Calculated properties

Mo₂Nb₂W₃ in No. 166, neutral vacant tungsten site (VW) (next to 1 Mo, 3 Nb and 4 W), 28-atom supercell, referenced to the pure elements; DFT (LDA) (remark: doubtful: it includes the strain energy of another functional's geometry); defect formation enthalpy ΔH_f 4.58 eV
AsGaIn₃P₃ in No. 156, neutral vacant phosphorus site (VP) (next to 4 In), 32-atom supercell, referenced to the pure elements; DFT-r2SCAN (remark: doubtful); defect formation enthalpy ΔH_f 2.70 eV
Ru₂Ta₃W in No. 123, neutral vacant ruthenium site (VRu), 24-atom supercell, referenced to the pure elements; SevenNet-0 (machine-learned potential); defect formation enthalpy ΔH_f 2.02 eV
NiAsS (nickel arsenide sulfide) in No. 198, neutral sulfur on the arsenic site (SAs), 24-atom supercell, referenced to the pure elements; r2SCAN+rVV10; defect formation enthalpy ΔH_f 0.20 eV
Pt₅Se₉Te in No. 1, neutral vacant selenium site (VSe) (site 2 of 9), 30-atom supercell, referenced to the pure elements; rVV10; defect formation enthalpy ΔH_f 1.75 eV
AgCu₃P₄Sr₂ in No. 115, neutral silver on the phosphorus site (AgP) (site 1 of 3), 30-atom supercell, referenced to the pure elements; PET-MAD-S 1.6 (machine-learned potential); defect formation enthalpy ΔH_f 0.22 eV
Al₃As₂InSb₂ in No. 115, neutral arsenic on the aluminum site (AsAl) (next to 2 As and 2 Sb), 32-atom supercell, referenced to the pure elements; DFT-HSE06 (remark: doubtful: it includes the strain energy of another functional's geometry); defect formation enthalpy ΔH_f 2.12 eV
Sr2Pd4P3Sb in P-4m2, neutral H interstitial, 30-atom cell, from the pure elements; DFT-PBEsol; defect formation enthalpy ΔH_f 0.24 eV